{"compound": "amorphous In-Zn oxide (In:Zn = 2:1)", "system": "O atom (bonded to 4 In; 3.60 Å from the defect) at an O vacancy holding two H (charge +2; as one H on metal and a hydroxyl; the missing O was bonded to 4 In; nearest metals In at 1.9 Å, In at 2.4 Å, In at 2.5 Å, In at 2.9 Å and Zn at 3.5 Å)", "method": "HSE06 on r2SCAN geometries", "remark": "such values missed their lab check; a learned potential made the glass", "C_Q(¹⁷O) [MHz]": -1.70}
{"compound": "amorphous In-Ga oxide (In:Ga = 2:1)", "system": "O atom (neighbours Ga at 1.84 Å (which has 4 O), In at 2.08 Å (5 O), In at 2.19 Å (5 O); 2.13 Å from the defect) at an O vacancy (charge +2; the missing O was bonded to 2 In and 1 Ga; nearest metals Ga at 2.0 Å, In at 2.3 Å, In at 2.6 Å, Ga at 2.9 Å and Ga at 3.7 Å)", "method": "HSE06 on r2SCAN geometries", "remark": "such values missed their lab check; a learned potential made the glass", "C_Q(¹⁷O) [MHz]": 6.35, "η (EFG)": 0.10}
{"compound": "amorphous In-Ga-O with In:Ga = 1:1", "system": "O atom (bonded to 1 In and 2 Ga; 3.19 Å from the defect) at an O vacancy (charge 0; the missing O was bonded to 3 In and 1 Ga; nearest metals In at 1.7 Å, In at 2.0 Å, In at 2.4 Å, Ga at 2.4 Å and Ga at 3.4 Å)", "method": "LAK on r2SCAN geometries", "remark": "such values missed their lab check; a learned potential made the glass", "C_Q(¹⁷O) [MHz]": 4.85}
{"compound": "amorphous Ga-Zn-O with Ga:Zn = 2:1", "system": "O atom (bonded to 2 Ga and 1 Zn; 3.91 Å from the defect) at an O vacancy (charge +2; the missing O was bonded to 2 Ga and 1 Zn; nearest metals Ga at 1.9 Å, Ga at 2.0 Å, Zn at 2.0 Å, Zn at 3.2 Å and Ga at 3.3 Å)", "method": "HSE06 on r2SCAN geometries", "remark": "such values missed their lab check; a learned potential made the glass; includes a lasting rearrangement of the glass", "C_Q(¹⁷O) [MHz]": 5.94}
{"compound": "amorphous 1:2:1 indium-gallium-zinc oxide", "system": "O atom (bonded to 2 Ga and 1 Zn; 2.82 Å from the defect) at an O vacancy holding two H (charge 0; as two H on metals; the missing O was bonded to 1 In, 1 Ga and 1 Zn; nearest metals Zn at 1.8 Å, Ga at 2.1 Å, In at 2.6 Å, Ga at 3.1 Å and Ga at 3.2 Å)", "method": "r2SCAN meta-GGA", "remark": "such values missed their lab check; a learned potential made the glass", "C_Q(¹⁷O) [MHz]": 5.14, "η (EFG)": 0.06}
{"compound": "amorphous In-Zn-O with In:Zn = 1:5", "system": "O atom (bonded to 4 Zn at 1.96 to 2.09 Å), defect-free, quenched sample 6", "method": "HSE06 on r2SCAN geometries", "remark": "such values missed their lab check; a learned potential made the glass", "C_Q(¹⁷O) [MHz]": 2.35}
{"compound": "amorphous Ga-Zn-O with Ga:Zn = 1:2", "system": "O atom (bonded to 4 Zn; to 3 Zn without the defect; 3.29 Å from the defect) at an O vacancy with one H 3.9 Å away (charge -1; as H on metal; the missing O was bonded to 4 Zn; the metals nearest to the vacant site are Zn at 1.6 Å, Zn at 1.8 Å, Zn at 1.9 Å, Zn at 2.1 Å and Zn at 2.9 Å)", "method": "r2SCAN meta-GGA", "remark": "such values missed their lab check; a learned potential made the glass; it may ionize in a larger cell; metals trap two of the electrons, and in HSE06 such forms are almost never as stable as charge +1", "C_Q(¹⁷O) [MHz]": -2.61, "η (EFG)": 0.86}
{"compound": "amorphous In-Zn-O with In:Zn = 1:2", "system": "O atom (bonded to 1 In and 3 Zn; 3.88 Å from the defect) at an O vacancy (charge +2; the missing O was bonded to 3 In and 1 Zn; nearest metals In at 2.2 Å, Zn at 2.2 Å, In at 2.5 Å, In at 2.5 Å and Zn at 3.2 Å)", "method": "LAK on r2SCAN geometries", "remark": "such values missed their lab check; a learned potential made the glass; includes a lasting rearrangement of the glass", "C_Q(¹⁷O) [MHz]": -1.02}
{"compound": "amorphous Ga-Zn-O with Ga:Zn = 1:1", "system": "O atom (bonded to 2 Ga and 1 Zn at 1.84 to 2.07 Å), defect-free, quenched sample 4", "method": "HSE06 on r2SCAN geometries", "remark": "such values missed their lab check; a learned potential made the glass", "C_Q(¹⁷O) [MHz]": 5.96}
{"compound": "amorphous 2:1:2 indium-gallium-zinc oxide", "system": "O atom (bonded to 3 In and 1 Zn; 2.82 Å from the defect) at an O vacancy with one H 2.1 Å away (charge -1; as H on metal; the missing O was bonded to 3 In and 1 Zn; the metals nearest to the vacant site are Zn at 1.7 Å, In at 1.7 Å, In at 2.1 Å, In at 2.6 Å and Zn at 3.6 Å)", "method": "r2SCAN meta-GGA", "remark": "such values missed their lab check; a learned potential made the glass; it may ionize in a larger cell; metals trap two of the electrons, and in HSE06 such forms are almost never as stable as charge +1", "C_Q(¹⁷O) [MHz]": -2.63, "η (EFG)": 0.51}
{"compound": "amorphous Ga-Zn-O with Ga:Zn = 5:1", "system": "O atom (bonded to 3 Ga at 1.90 to 1.96 Å), defect-free, quenched sample 3", "method": "HSE06 on r2SCAN geometries", "remark": "such values missed their lab check; a learned potential made the glass", "C_Q(¹⁷O) [MHz]": -4.81}
{"compound": "amorphous In-Ga-Zn oxide (In:Ga:Zn = 4:2:3)", "system": "O atom (bonded to 2 In, 1 Ga and 1 Zn; 2.66 Å from the defect) at an O vacancy with one H 3.4 Å away (charge -1; as H on metal; the missing O was bonded to 1 In, 1 Ga and 2 Zn; the metals nearest to the vacant site are In at 1.4 Å, In at 2.1 Å, In at 2.1 Å, Zn at 3.0 Å and Ga at 3.4 Å)", "method": "r2SCAN meta-GGA", "remark": "such values missed their lab check; a learned potential made the glass; metals trap two of the electrons, and in HSE06 such forms are almost never as stable as charge +1", "C_Q(¹⁷O) [MHz]": 2.11, "η (EFG)": 0.85}
{"compound": "amorphous 5:1:6 indium-gallium-zinc oxide", "system": "O atom (bonded to 1 In and 2 Zn; 3.41 Å from the defect) at an O vacancy holding one H (charge +1; as H on metal; the missing O was bonded to 2 In and 2 Zn; nearest metals Zn at 2.0 Å, In at 2.1 Å, In at 2.1 Å, Ga at 3.7 Å and Ga at 3.7 Å)", "method": "LAK on r2SCAN geometries", "remark": "such values missed their lab check; a learned potential made the glass; includes a lasting rearrangement of the glass", "C_Q(¹⁷O) [MHz]": 2.76}
{"compound": "low-density amorphous structure of InGaZnO4 at 5.53 grams per cubic centimetre", "system": "O atom (bonded to 1 In and 3 Zn; 3.72 Å from the defect) at interstitial H (charge +1; as a hydroxyl; nearest metals Zn at 2.4 Å, Ga at 2.7 Å, Zn at 2.8 Å, Ga at 2.8 Å and Zn at 2.9 Å)", "method": "r2SCAN meta-GGA", "remark": "such values missed their lab check; a learned potential made the glass; the sign means little, as η is near 1", "C_Q(¹⁷O) [MHz]": 3.03, "η (EFG)": 0.90}
{"compound": "amorphous 1:3:2 indium-gallium-zinc oxide", "system": "O atom (bonded to 1 Ga and 2 Zn; 2.34 Å from the defect) at interstitial H (charge -1; as H on metal; nearest metals Zn at 1.6 Å, Ga at 1.9 Å, Ga at 2.7 Å, Zn at 2.7 Å and Zn at 3.6 Å)", "method": "r2SCAN meta-GGA", "remark": "such values missed their lab check; a learned potential made the glass; usually not the lowest form at this charge", "C_Q(¹⁷O) [MHz]": 5.50, "η (EFG)": 0.18}
{"compound": "Ga2O3 in the amorphous state", "system": "O atom (bonded to 3 Ga; 2.75 Å from the defect) at an O vacancy (charge 0; the missing O was bonded to 3 Ga; nearest metals Ga at 1.4 Å, Ga at 1.7 Å, Ga at 2.5 Å, Ga at 3.3 Å and Ga at 3.4 Å)", "method": "HSE06 on r2SCAN geometries", "remark": "such values missed their lab check; a learned potential made the glass", "C_Q(¹⁷O) [MHz]": 5.62}
{"compound": "amorphous 3:1:2 indium-gallium-zinc oxide", "system": "O atom (bonded to 1 In, 1 Ga and 2 Zn; 3.20 Å from the defect) at an O vacancy (charge +2; the missing O was bonded to 2 In, 1 Ga and 1 Zn; nearest metals In at 2.0 Å, Ga at 2.1 Å, In at 2.6 Å, Zn at 2.8 Å and Zn at 3.2 Å)", "method": "LAK on r2SCAN geometries", "remark": "such values missed their lab check; a learned potential made the glass; includes a lasting rearrangement of the glass; the sign means little, as η is near 1", "C_Q(¹⁷O) [MHz]": 1.63}
{"compound": "amorphous 3:2:1 indium-gallium-zinc oxide", "system": "O atom (bonded to 2 In and 2 Ga at 1.88 to 2.29 Å), defect-free, quenched sample 7", "method": "r2SCAN meta-GGA", "remark": "such values missed their lab check; a learned potential made the glass", "C_Q(¹⁷O) [MHz]": 3.29, "η (EFG)": 0.18}
{"compound": "amorphous Ga-Zn-O with Ga:Zn = 1:5", "system": "O atom (bonded to 4 Zn; 3.22 Å from the defect) at an O vacancy (charge 0; the missing O was bonded to 4 Zn; nearest metals Zn at 1.3 Å, Zn at 1.7 Å, Zn at 1.8 Å, Zn at 2.9 Å and Zn at 3.5 Å)", "method": "HSE06 on r2SCAN geometries", "remark": "such values missed their lab check; a learned potential made the glass", "C_Q(¹⁷O) [MHz]": -1.90}
{"compound": "amorphous In-Ga-O with In:Ga = 1:5", "system": "O atom (bonded to 1 In and 2 Ga; 2.66 Å from the defect) at interstitial H (charge -1; as H on metal; nearest metals Ga at 1.5 Å, In at 2.2 Å, Ga at 2.7 Å, Ga at 3.1 Å and Ga at 3.2 Å)", "method": "HSE06 on r2SCAN geometries", "remark": "such values missed their lab check; a learned potential made the glass; usually not the lowest form at this charge", "C_Q(¹⁷O) [MHz]": 4.81}
{"compound": "amorphous In-Zn-O with In:Zn = 5:1", "system": "O atom (bonded to 4 In; 3.31 Å from the defect) at interstitial H (charge +1; as a hydroxyl; nearest metals In at 2.6 Å, In at 2.7 Å, In at 2.8 Å, In at 2.9 Å and In at 3.0 Å)", "method": "LAK on r2SCAN geometries", "remark": "such values missed their lab check; a learned potential made the glass; the sign means little, as η is near 1", "C_Q(¹⁷O) [MHz]": 2.19}
{"compound": "amorphous In-Ga-Zn oxide (In:Ga:Zn = 1:1:2)", "system": "O atom (bonded to 1 In, 1 Ga and 1 Zn; to 1 In, 1 Ga and 2 Zn without the defect; 3.56 Å from the defect) at an O vacancy (charge +2; the missing O was bonded to 1 Ga and 3 Zn; nearest metals Zn at 2.1 Å, Zn at 2.3 Å, Ga at 2.9 Å, Zn at 2.9 Å and Zn at 3.4 Å)", "method": "HSE06 on r2SCAN geometries", "remark": "such values missed their lab check; a learned potential made the glass", "C_Q(¹⁷O) [MHz]": 6.44}
{"compound": "In2O3 in the amorphous state", "system": "O atom (bonded to 4 In; 2.79 Å from the defect) at an O vacancy (charge 0; the missing O was bonded to 4 In; nearest metals In at 1.7 Å, In at 2.0 Å, In at 2.3 Å, In at 2.7 Å and In at 3.4 Å)", "method": "r2SCAN meta-GGA", "remark": "such values missed their lab check; a learned potential made the glass", "C_Q(¹⁷O) [MHz]": -1.18, "η (EFG)": 0.65}
{"compound": "amorphous 1:4:1 indium-gallium-zinc oxide", "system": "O atom (bonded to 1 In and 2 Ga; 2.87 Å from the defect) at interstitial H (charge +1; as a hydroxyl; nearest metals Ga at 2.4 Å, In at 2.8 Å, Ga at 2.8 Å, Ga at 3.0 Å and In at 3.1 Å)", "method": "HSE06 on r2SCAN geometries", "remark": "such values missed their lab check; a learned potential made the glass", "C_Q(¹⁷O) [MHz]": 5.69}
{"compound": "amorphous 3:1:1 indium-gallium-zinc oxide", "system": "O atom (bonded to 3 In and 1 Zn; 2.74 Å from the defect) at an O vacancy (charge 0; the missing O was bonded to 2 In and 1 Ga; nearest metals In at 1.6 Å, Ga at 1.7 Å, In at 2.2 Å, In at 3.1 Å and Zn at 3.5 Å)", "method": "HSE06 on r2SCAN geometries", "remark": "such values missed their lab check; a learned potential made the glass", "C_Q(¹⁷O) [MHz]": 4.04}
{"compound": "amorphous 2:3:1 indium-gallium-zinc oxide", "system": "O atom (bonded to 3 Ga; 3.34 Å from the defect) at interstitial H (charge -1; as H on metal; nearest metals Ga at 1.6 Å, In at 1.9 Å, Ga at 2.9 Å, In at 3.3 Å and Ga at 3.4 Å)", "method": "HSE06 on r2SCAN geometries", "remark": "such values missed their lab check; a learned potential made the glass; usually not the lowest form at this charge; includes a lasting rearrangement of the glass", "C_Q(¹⁷O) [MHz]": 6.61}
{"compound": "amorphous In-Ga oxide (In:Ga = 1:2)", "system": "O atom (bonded to 1 In and 2 Ga at 1.83 to 2.20 Å), defect-free, quenched sample 5", "method": "HSE06 on r2SCAN geometries", "remark": "such values missed their lab check; a learned potential made the glass", "C_Q(¹⁷O) [MHz]": 3.60}
{"compound": "amorphous 1:1:4 indium-gallium-zinc oxide", "system": "O atom (bonded to 1 In, 1 Ga and 2 Zn; 3.83 Å from the defect) at an O vacancy (charge 0; the missing O was bonded to 2 Ga and 2 Zn; nearest metals Ga at 1.5 Å, Ga at 1.6 Å, Zn at 2.5 Å, Zn at 2.8 Å and Zn at 3.3 Å)", "method": "r2SCAN meta-GGA", "remark": "such values missed their lab check; a learned potential made the glass; includes a lasting rearrangement of the glass", "C_Q(¹⁷O) [MHz]": -3.34, "η (EFG)": 0.25}
{"compound": "amorphous In-Zn oxide (In:Zn = 1:1)", "system": "O atom (bonded to 2 In and 1 Zn; 3.93 Å from the defect) at an O vacancy with one H 2.3 Å away (charge -1; as H on metal; the missing O was bonded to 1 In and 3 Zn; the metals nearest to the vacant site are In at 1.5 Å, Zn at 1.7 Å, Zn at 1.9 Å, Zn at 2.4 Å and Zn at 3.4 Å)", "method": "LAK on r2SCAN geometries", "remark": "such values missed their lab check; a learned potential made the glass; it may ionize in a larger cell; metals trap two of the electrons, and in HSE06 such forms are almost never as stable as charge +1", "C_Q(¹⁷O) [MHz]": -3.59}
{"compound": "amorphous In-Ga-Zn oxide (In:Ga:Zn = 5:1:3)", "system": "O atom (bonded to 1 In, 1 Ga and 2 Zn; 2.60 Å from the defect) at an O vacancy holding two H (charge 0; as two H on metals; the missing O was bonded to 2 In and 2 Zn; nearest metals In at 2.1 Å, Zn at 2.3 Å, In at 2.4 Å, Zn at 2.6 Å and Zn at 3.7 Å)", "method": "LAK on r2SCAN geometries", "remark": "such values missed their lab check; a learned potential made the glass", "C_Q(¹⁷O) [MHz]": -1.36}
{"compound": "amorphous In-Ga-Zn oxide (In:Ga:Zn = 4:1:1)", "system": "O atom (bonded to 2 In and 1 Ga at 1.85 to 2.16 Å), defect-free, quenched sample 6", "method": "HSE06 on r2SCAN geometries", "remark": "such values missed their lab check; a learned potential made the glass", "C_Q(¹⁷O) [MHz]": 5.20}
{"compound": "amorphous In-Ga-Zn oxide (In:Ga:Zn = 2:1:3)", "system": "O atom (bonded to 1 In and 4 Zn; 3.72 Å from the defect) at an O vacancy (charge +2; the missing O was bonded to 2 In and 2 Zn; nearest metals Zn at 1.8 Å, In at 2.6 Å, Zn at 2.6 Å, In at 2.7 Å and In at 3.4 Å)", "method": "r2SCAN meta-GGA", "remark": "such values missed their lab check; a learned potential made the glass; includes a lasting rearrangement of the glass", "C_Q(¹⁷O) [MHz]": 0.50, "η (EFG)": 0.80}